Calculated properties

Crystal & Space group & System & Theory & Volume [Å³ per atom] \\
\hline
CdPb2As2 & R-3m & - & r²SCAN+rVV10 & 26.8 \\
Ga2TaO5 & Pca21 & - & r2SCAN meta-GGA & 11.7 \\
Ba2ZnZrS5 & Cm & - & r2SCAN meta-GGA & 25.4 \\
CaCu$_3$O$_4$ & P2/m, no. 10 & - & r²SCAN+U & 11.1 \\
HfNZn & Pc, no. 7 & without spin polarization & r2SCAN meta-GGA & 12.8 \\
Sn5C & Pm & - & r2SCAN meta-GGA & 32.4 \\
bismuth uranate & P2$_1$/c, no. 14 & - & r2SCAN meta-GGA & 15.0 \\
MgCr6Sn & I4/mmm & - & r2SCAN meta-GGA & 15.6 \\
Ir$_{13}$Mn$_3$ & R$\bar{3}$m, no. 166 & - & r2SCAN meta-GGA & 14.1 \\
CuTa2Se4 & F-43m & - & r²SCAN+rVV10 & 20.9 \\
Mg2Mn2SnSb & P4mm & - & r2SCAN meta-GGA & 20.9 \\
Fe2MoO6 & P-1 & - & r²SCAN+U & 12.9 \\